Rh2CoAl3 [P4/mmm, tetragonal] by DFT-HSE06 => total magnetic moment per atom 0.12 μB per atom
TiNbCr2N4 [Pmm2, orthorhombic], under 4.5 GPa by DFT-HSE06 (remark: doubtful) => total magnetic moment per atom 0.44 μB per atom
Pt2MnGa [Fm-3m, cubic] by TPSS => total magnetic moment per atom 1.04 μB per atom
Co5Al7 [Amm2, orthorhombic], shear strain of +1.5% between the [100] and [010] directions by GAM => total magnetic moment per atom 0.31 μB per atom